DFT results

| compound | space group | method | energy of mixing ΔE_mix (reference states: ZrOTe and ZrOS, both in space group P63mc) [meV/atom] |
|---|---|---|---|
| Zr2O2TeS | Cm | r2SCAN+D3(BJ) | 44.22 |